Simulation summary

According to EAM (force field), Mo9Ti2Ta (space group Immm) has a volume per atom of 16 Å^3/atom. At the r²SCAN level, HfFe4Pd (space group F-43m) (+6.75% shear strain between [110] and [001]) shows a net spin moment of 1.6 μB/atom. At the r²SCAN level, PtIrPr (space group Imma) (-3% uniaxial strain along [100]) shows a volume per atom of 19 Å^3/atom. At the PET-OMat-S (machine-learned potential) level, Al3NPAs (space group Imm2) (-1% biaxial strain in the (001) plane) shows an E_strained − E_unstrained of 1.736 meV/atom and an average in-plane stress (tensile positive) of -1.472 GPa.